Calculations on Ta2NbRu3GeSi2 (space group Amm2) with N12 (remark: doubtful: the cell and its end members may not have kept one structure) yield an energy of mixing from Ta3Ru3GeSi2 and Nb3Ru3GeSi2 in the P-62m structure of -1.506 meV/atom.

Calculations on TaNb2Ru3GeSi2 (space group Amm2) with DFT-PBEsol (remark: doubtful: the cell and its end members may not have kept one structure) yield an energy of mixing from Ta3Ru3GeSi2 and Nb3Ru3GeSi2 in the P-62m structure of -1.150 meV/atom.